Within HSE06 (partly with r2SCAN force constants) + T-matrix and Boltzmann transport, W(Si) in 3C-SiC (1 × 10²⁰ cm⁻³ defects in the +1 charge state, 1 unpaired electron each, at 300 K in the relaxation time approximation, excluding scattering by free carriers) (remark: the same calculation in r2SCAN missed its lab check on dopants that give free carriers; the defect's scattering is probably a little low; leaves out scattering by the defect's spin or reorientation; from a small supercell, whose images affect the defect strongly; the force constants are rough) is found to have a phonon frequency at 50% cumulative lattice thermal conductivity of 5.5 THz and a phonon mean free path Λ corresponding to a normalized cumulative thermal conductivity of 50% of 110 nm.